Ca2 Ga1 Ir2 [Immm, No. 71] was studied in OFR2 (remark: doubtful: it includes the strain energy of another functional's geometry), where its formation energy equals -0.59 eV per atom.
The $\mathrm{Ca_{Nb}}$ defect in 2H-niobium diselenide [P6$_{3}$/mmc, No. 194] (1 of 8 replaced) was studied in r2SCAN+D3(BJ) (remark: doubtful: the cells may differ in a second way, such as a distortion that only some of them made, so their differences needn't come from the stated change), where its density of states within about 0.4 eV of the Fermi level equals 0.595 states/eV per atom.
a (100)-oriented K1 Ni2 P2 Sb2 surface [Immm, No. 71] (t$_{film}$ = 9.4 Å) was studied in DFT-r2SCAN, where its density of states within about 0.2 eV of the Fermi level equals 0.466 states/eV per atom.
a (100)-oriented Bi1 In1 Sn1 surface [I4mm, No. 107] (t$_{film}$ = 9.0 Å) was studied in DFT-r2SCAN, where its surface energy equals 0.33 J/m².
Within DFT (LDA), Bi substituting for Y in YB6 [Pm-3m] (1 in 8) (remark: doubtful: it includes the strain energy of another functional's geometry) is found to have a substitution energy of 6.65 eV.
Within r2SCAN+SOC, In1 La1 Pd1 [P$\bar{6}$2m, No. 189] is found to have a density of states within about 0.2 eV of the Fermi level of 0.770 states/eV per atom.
Ag12Sn2BiSb [I4/mmm] was studied in DFT-r2SCAN, where its theoretical band gap equals 0.00 eV.
a (11$\bar{2}$0)-oriented Na2 Nb2 S1 Se3 surface [P3m1, No. 156] (t$_{film}$ = 5.2 Å) was studied in DFT-r2SCAN, where its electron affinity equals 4.05 eV.
Within DFT-PBEsol, a (11$\bar{2}$0)-oriented Br6 Hg2 Na1 Rb1 surface [R$\bar{3}$, No. 148] (t$_{film}$ = 3.6 Å) (remark: doubtful: the cells may differ in a second way, such as a distortion that only some of them made, so their differences needn't come from the stated change) is found to have a surface energy of 0.09 J/m².
A neutral V vacancy in Hf2V3Rh [R-3m] (24-atom cell) was studied in DFT-PBEsol, where its density of states within about 0.4 eV of the Fermi level equals 1.067 states/eV per atom.
Al5 Ni2 Ta1 [I4/mmm, No. 139] was studied in DFT-r2SCAN, where its density of states within about 0.2 eV of the Fermi level equals 0.263 states/eV per atom.
Within DFT-HSE06, Ag2 Ba2 Ca1 S4 [C2/m, No. 12] is found to have a volume of 24.7 Å³ per atom.
Mn1 Pd2 Te4 [I4$_{1}$/amd, No. 141] was studied in DFT-r2SCAN, where its density of states within about 0.4 eV of the Fermi level equals 0.641 states/eV per atom, its spin polarisation near the Fermi level equals -17.51 % and its largest spin moment on one atom equals 4.165 μB.
A sheet of Ga1 In3 Se3 Te1 [Pm, No. 6] (2-layer slab) was studied in MVS (remark: doubtful), where its ionization potential equals 5.72 eV.
Within DFT-r2SCAN, the $\mathrm{Sc_{Ta}}$ defect in Co4 Fe1 Ta1 [F$\bar{4}$3m, No. 216] (1 of 4 replaced) is found to have a substitution energy of -0.58 eV.
Within r2SCAN+D3(BJ), the (10-10) surface of V2W [P-3m1] (11.0 Å film) is found to have a density of states within about 0.2 eV of the Fermi level of 1.204 states/eV per atom.